Calculated properties

r2SCAN+rVV10 run on carborundum (SiC) [P-6m2, No. 187], uniaxially strained by +1% along [1-100] finished: minimum optical phonon frequency ω_min at the Γ point (imaginary modes negative) = 61.08 1/cm
DFT-PBE run on TaOS [Cmmm] finished: minimum optical phonon frequency ω_min at the Γ point (imaginary modes negative) = 87.74 1/cm
DFT-PBE run on cubic lead(II) titanate, under 5 GPa pressure finished: minimum optical phonon frequency ω_min at the Γ point (imaginary modes negative) = -146.1 1/cm
PET-OMAD-S (machine-learned potential) run on K3Cl2Br [I4/mmm], +3% uniaxial strain along [110] finished: minimum optical phonon frequency ω_min at the Γ point (imaginary modes negative) = 39.35 1/cm
MACE-MPA-0 (machine-learned potential) run on manganese monoselenide (MnSe) [P63/mmc, No. 194], +0.5% isotropic strain within the (10-10) plane finished: minimum optical phonon frequency ω_min at the Γ point (imaginary modes negative) = 105.2 1/cm
SevenNet-0 (machine-learned potential) run on BaZrO2F2 [R3m, No. 160] finished: minimum optical phonon frequency ω_min at the Γ point (imaginary modes negative) = 61.75 1/cm
SCAN run on WSSe, two-dimensional (2D) nanosheet, strained +1.5% along both in-plane axes finished: minimum optical phonon frequency ω_min at the Γ point (imaginary modes negative) = 203.2 1/cm
SevenNet-l3i5 (machine-learned potential) run on Nb2CoNiSi2 [R-3m] finished: minimum optical phonon frequency ω_min at the Γ point (imaginary modes negative) = 115.7 1/cm
DFT-PBEsol run on chalcopyrite ZnSiAs2 [I-42d], -3% biaxial strain in the (001) plane, other dimensions held finished: minimum optical phonon frequency ω_min at the Γ point (imaginary modes negative) = 62.64 1/cm
MACE-MPA-0 (machine-learned potential) run on Ca5CdO6 [Cm] finished: minimum optical phonon frequency ω_min at the Γ point (imaginary modes negative) = 91.68 1/cm
DFT-PBE run on hcp Sr [P63/mmc] finished: minimum optical phonon frequency ω_min at the Γ point (imaginary modes negative) = 41.20 1/cm
MACE-MPA-0 (machine-learned potential) run on MgZnO2 [P4/mmm] finished: minimum optical phonon frequency ω_min at the Γ point (imaginary modes negative) = 166.9 1/cm
PET-MAD-S 1.6 (machine-learned potential) run on Nb2Zr2C3N [R-3m, No. 166] finished: minimum optical phonon frequency ω_min at the Γ point (imaginary modes negative) = 91.83 1/cm
MACE-MPA-0 (machine-learned potential) run on Ba2SrTi3O9 [Amm2] finished: minimum optical phonon frequency ω_min at the Γ point (imaginary modes negative) = -84.69 1/cm
MACE-MPA-0 (machine-learned potential) run on MnSnS3 [R3, No. 146] finished: minimum optical phonon frequency ω_min at the Γ point (imaginary modes negative) = 48.49 1/cm
DFT-r2SCAN run on BaSnS2 [P21/c, No. 14], uniaxially strained by +1% along [010] finished: minimum optical phonon frequency ω_min at the Γ point (imaginary modes negative) = 23.63 1/cm, ε_∞ (isotropic average) = 6.237, isotropically averaged refractive index n(λ → ∞) = 2.497